Calculated properties

- amorphous InGaZnO4 quenched at 3 K/ps, O atom (neighbours Ga at 1.83 Å (which has 4 O), In at 2.15 Å (3 O), In at 2.21 Å (6 O); 3.85 Å from the defect) at an O vacancy holding one H (charge -1; as H on metal; the missing O was bonded to 1 Ga and 3 Zn; nearest metals Zn at 2.0 Å, Ga at 2.0 Å, In at 2.1 Å, Zn at 2.8 Å and Ga at 2.9 Å): HSE06 on r²SCAN geometries (remark: such values missed their lab check; a learned potential made the glass; metals trap two of the electrons, and in HSE06 such forms are almost never as stable as charge +1) oxygen-17 quadrupolar coupling C_Q 6.47 MHz, EFG tensor asymmetry 0.48